{"formula": "an extra Ru atom in amorphous Ta36Si14N50", "case": "relaxed from the largest voids, mean over sites", "xc": "RPBE on r2SCAN geometries", "remark": "not checked against measurements; a learned potential made the glass; the glass settled further at some sites", "E_sol vs. bulk Ru [eV]": 0.58}
{"formula": "NiAl", "sg": "Pm-3m", "case": "Si on Ni's site", "xc": "optB86b-vdW on r2SCAN geometries", "remark": "not checked against measurements", "Si impurity formation energy, referenced to bulk Si and bulk Ni [eV]": 2.09}
{"formula": "additional ruthenium atom in an amorphous SiBCN matrix containing 8% hydrogen", "case": "q = +2 e, Fermi level in mid-gap, arithmetic mean over the global-minimum sites of the cells", "xc": "DD-PBE0 on r2SCAN geometries", "remark": "not checked against measurements; the glass is a bond-switching model; the guest binds to a flaw of the glass in some cells; the glass settled further in some cells", "solution energy with a gas-phase Ru atom as reference [eV]": -3.61}
{"formula": "titanium trialuminide", "sg": "I4/mmm, #139", "case": "zinc incorporated on the titanium sublattice (ZnTi), rich limits from the elemental reference phases or the onset of spontaneous vacancy formation, neglecting secondary compound phases", "xc": "RPBE on r2SCAN geometries", "remark": "not checked against measurements", "solution energy of Zn under Ti-rich conditions, relative to bulk Zn [eV]": 2.25, "solution energy of Zn under Al-rich conditions, relative to bulk Zn [eV]": 0.70}
{"formula": "nickel monosilicide", "sg": "Pnma, #62", "case": "V_Si–F complex, F coordination: 3 Ni, incl. E_f(V_Si) vs. elemental Si, F source: F₂ gas", "xc": "r2SCAN+rVV10 on rescaled r2SCAN geometries", "remark": "not checked against measurements", "heat of solution without zero-point correction [eV]": -0.18, "energy of solution corrected for zero-point vibrations using r2SCAN frequencies [eV]": -0.17}
{"formula": "amorphous phase of Y₂O₃", "case": "one H2O molecule, most favorable site in one cell, center to nearest glass atom 2.21 Å before insertion, shortest contact after insertion 1.43 Å for H–O", "xc": "r2SCAN on r2SCAN+rVV10 geometries", "remark": "not checked against measurements; a learned potential made the glass; for the intact gas, which may also react with the glass", "incorporation energy relative to the isolated gas species (negative if bound) [eV]": -0.89}
{"formula": "Ni₂Al₃", "sg": "P3̄m1, #164", "case": "V_Ni–C complex, C–Al coordination number 4, E_f(V_Ni) included, reference states: diamond and elemental Ni", "xc": "RPBE on rescaled r2SCAN geometries", "remark": "not checked against measurements", "heat of solution without zero-point correction [eV]": 3.69}
{"formula": "single Zn impurity atom in a borosilicate glass of composition four B to 15 Si", "case": "q = +1 e, Fermi level in mid-gap, arithmetic mean over the global-minimum sites of the cells", "xc": "HSE06 on r2SCAN geometries", "remark": "not checked against measurements; the glass is a bond-switching model", "solution energy with a gas-phase Zn atom as reference [eV]": 0.72}
{"formula": "an extra Bi atom in hydrogenated amorphous silicon carbonitride (SiCN:H) with 39% H", "case": "charge +1, Fermi level at mid-gap, mean over cells' lowest sites", "xc": "r2SCAN+rVV10 on r2SCAN geometries", "remark": "not checked against measurements; the glass is a bond-switching model; the glass settled further in some cells", "E_sol vs. bulk Bi [eV]": 2.50, "solution energy with a gas-phase Bi atom as reference [eV]": -0.05}
{"formula": "extra Mg atom in amorphous sp²-bonded BN", "case": "q = +2 e, Fermi level in mid-gap, arithmetic mean over the global-minimum sites of the cells", "xc": "r2SCAN+rVV10 on r2SCAN geometries", "remark": "not checked against measurements; the glass is a bond-switching model; the glass settled further in some cells", "E_sol vs. bulk Mg [eV]": -0.30, "solution energy with a gas-phase Mg atom as reference [eV]": -2.12}
{"formula": "cobalt disilicide", "sg": "Fm3̄m, #225", "case": "lithium incorporated on the cobalt sublattice (LiCo), rich limits from the elemental reference phases or the onset of spontaneous vacancy formation, neglecting secondary compound phases", "xc": "r²SCAN", "remark": "not checked against measurements", "solution energy of Li under Co-rich conditions, relative to bulk Li [eV]": 2.30, "solution energy of Li under Si-rich conditions, relative to bulk Li [eV]": 1.07}
{"formula": "amorphous phase of HfSiO₄", "case": "one H2O molecule, most favorable site in one cell, center to nearest glass atom 2.01 Å before insertion, shortest contact after insertion 1.41 Å for H–O", "xc": "r2SCAN+rVV10", "remark": "not checked against measurements; a learned potential made the glass; bonds of the glass change; for the intact gas, which may also react with the glass", "incorporation energy relative to the isolated gas species (negative if bound) [eV]": -1.35, "zero-point correction to the dissolution energy [eV]": 0.10}
{"formula": "an extra Rh atom in hydrogenated amorphous silicon carbonitride (SiCN:H) with 39% H", "case": "charge 0, mean over cells' lowest sites", "xc": "PBEsol on r2SCAN geometries", "remark": "not checked against measurements; the glass is a bond-switching model", "E_sol vs. bulk Rh [eV]": 1.97, "solution energy with a gas-phase Rh atom as reference [eV]": -4.71}
{"formula": "Si₃₀B₈O₇₂ glass (a borosilicate with cation ratio B:Si = 4:15)", "case": "one Ar atom, most favorable site in one cell, center to nearest glass atom 3.3 Å before insertion, shortest contact after insertion 3.33 Å for Ar–B", "xc": "rev-vdW-DF2 on r2SCAN+rVV10 geometries", "remark": "not checked against measurements; the glass is a bond-switching model", "incorporation energy relative to the isolated gas species (negative if bound) [eV]": -0.25}
{"formula": "zirconium diboride", "sg": "P6/mmm, #191", "case": "nickel incorporated on the boron sublattice (NiB)", "xc": "RPBE on r2SCAN geometries", "remark": "not checked against measurements; may not be converged with the cell's size", "Ni impurity formation energy, referenced to bulk Ni and bulk B [eV]": 2.00}
{"formula": "interstitial Rh atom in fluorinated silicate glass (SiOF) containing 7% F", "case": "q = +3 e, Fermi level in mid-gap, arithmetic mean over the global-minimum sites of the cells", "xc": "PBEsol on r2SCAN geometries", "remark": "not checked against measurements; the glass is a bond-switching model", "E_sol vs. bulk Rh [eV]": 11.20, "solution energy with a gas-phase Rh atom as reference [eV]": 4.52}
{"formula": "a-SiO₂ after densification", "case": "one H2O molecule, most favorable site in one cell, center to nearest glass atom 2.74 Å before insertion, shortest contact after insertion 2.10 Å for H–O", "xc": "rev-vdW-DF2 on r2SCAN+rVV10 geometries", "remark": "not checked against measurements; the glass is a bond-switching model", "incorporation energy relative to the isolated gas species (negative if bound) [eV]": -0.51}
{"formula": "Zr", "sg": "P63/mmc", "case": "H trapped at a vacancy, H next to 3 Zr, including the vacancy's formation, H taken from H2 gas", "xc": "r²SCAN", "remark": "not checked against measurements", "heat of solution without zero-point correction [eV]": 1.46, "ZPE-corrected solution energy [eV]": 1.52}
{"formula": "CuAl2", "sg": "I4/mcm", "case": "interstitial P, most stable site, P taken from PH3 with release of H2", "xc": "PBEsol on rescaled r2SCAN geometries", "remark": "not checked against measurements", "heat of solution without zero-point correction [eV]": 1.00, "energy of solution corrected for zero-point vibrations using r2SCAN frequencies [eV]": 0.83}
{"formula": "titanium nitride", "sg": "Fm3̄m, #225", "case": "silicon incorporated on the titanium sublattice (SiTi)", "xc": "r²SCAN", "remark": "not checked against measurements", "Si impurity formation energy, referenced to bulk Si and bulk Ti [eV]": 3.95}
{"formula": "IrAl", "sg": "Pm3̄m, #221", "case": "V_Al–H complex, H coordination: 2 Ir, incl. E_f(V_Al) vs. elemental Al, H source: H₂ gas", "xc": "r²SCAN", "remark": "not checked against measurements; the real crystal is probably full of vacancies, unlike this ideal one", "heat of solution without zero-point correction [eV]": 2.12, "ZPE-corrected solution energy [eV]": 2.16}
{"formula": "interstitial La atom in organosilicate glass (SiCOH) with one methyl per three Si atoms", "case": "q = +2 e, Fermi level in mid-gap, arithmetic mean over the global-minimum sites of the cells", "xc": "HSE06 on r2SCAN geometries", "remark": "not checked against measurements; the glass is a bond-switching model", "solution energy with a gas-phase La atom as reference [eV]": -4.18}
{"formula": "dititanium nitride", "sg": "P4₂/mnm, #136", "case": "V_Ti–F complex, F coordination: 5 Ti + 2 N, incl. E_f(V_Ti) vs. elemental Ti, F source: HF, H₂ released", "xc": "RPBE on rescaled r2SCAN geometries", "remark": "not checked against measurements", "heat of solution without zero-point correction [eV]": 2.76, "energy of solution corrected for zero-point vibrations using r2SCAN frequencies [eV]": 2.71}
{"formula": "HfN", "sg": "Fm-3m", "case": "Au on Hf's site", "xc": "RPBE on r2SCAN geometries", "remark": "not checked against measurements", "Au impurity formation energy, referenced to bulk Au and bulk Hf [eV]": 5.49}